Simulation summary

compound & space group & theory & colour parameter L* & a* & CIE 1976 b* coordinate & chroma C* \\
\hline
Al₆NiY & P4/mmm & DFT-r2SCAN & 80 & 1 & -1 & 1 \\
Cr₂TbSi₂ & I4/mmm & DFT-r2SCAN & 77 & 3 & 9 & 9 \\
Al₃YLa₂ & Cmmm & DFT-r2SCAN & 82 & 4 & -3 & 5 \\
Ag₂SbS₃ & Imm2 & r²SCAN+rVV10 & 57 & 6 & -3 & 7 \\
AgCu₂Sr₂ & Immm & DFT-r2SCAN & 82 & 0.00 & 7 & 7 \\
RhGaInS₄ & Imma & DFT-r2SCAN & 58 & -3 & -4 & 5 \\
ZnIrRhHf & F4̄3m & DFT-r2SCAN & 74 & 9 & 4 & 10 \\
RuNb₅Ti₂ & Pbam & DFT-r2SCAN & 82 & -1 & 3 & 3 \\
PdCa₂Si & P2₁/m & DFT-r2SCAN & 75 & 1 & 12 & 12 \\
AlNi₇As₂ & I4/mmm & DFT-r2SCAN & 83 & -2 & 10 & 10 \\
Ga₆CuRhBa₂ & R3̄m & DFT-r2SCAN & 81 & -2 & 3 & 3 \\
BaPtSb & P-6m2 & r²SCAN+rVV10 & 76 & -3 & 15 & 15 \\
AlPt₃Ca₂Ge₄ & P4̄m2 & DFT-r2SCAN & 72 & 5 & 9 & 10 \\
Ir₂ThSi₂ & P4/nmm & DFT-r2SCAN & 72 & 2 & -1 & 3 \\
Ce₂PS & I4₁/amd & DFT-r2SCAN & 56 & -1 & -3 & 3 \\
Ag₇As & Fm3̄m & DFT-r2SCAN & 88 & 0.00 & 3 & 3 \\